Computed values

Crystal	Space group	System	Method	Average volume per atom [Å3/atom]
As2S2Se	R-3m, #166	biaxially strained by +1.5% in the (0001) plane	PET-MAD-S 1.6+D3(BJ) (machine-learned potential)	21